Computed values

According to DD-PBE0 on HSE06 geometries, a Ge–Fe defect pair (Ge(Si)–Fe(i)) in Si (charge +1, spin 3/2, about Cs symmetry, nucleus: Fe with 9 Si at 2.41 to 2.79 Å and 1 Ge at 2.83 Å, part of the defect and with the most spin) (remark: transition-metal guests' couplings missed their lab check; the orbital term is left out, and may be large) has an isotropic ⁵⁷Fe hyperfine coupling a of -12.9 MHz and an axial ⁵⁷Fe hyperfine coupling b (A∥ = a + 2b) of 2.18 MHz.